* ZrNi2P2 (space group I4/mmm, no. 139), -0.5% biaxial strain parallel to (100): PBEsol min. optical phonon freq. at Γ (imag. as negative) 159.2 cm⁻¹
* FeAsF6 (space group R-3, no. 148): r²SCANh (remark: not the ground state) magnetic moment per atom 0.62 Bohr magnetons per atom